PBE against the same structure predicts that AlAsO₄ (Cmmm) (compare: structure) has an energy in PBE above the lower structure in its try's report of 60 meV per atom.
PBE against the same structure predicts that gamma''-NbNi₃ (I4/mmm) (compare: structure) has an energy in PBE above the lower structure in its try's report of 7 meV per atom.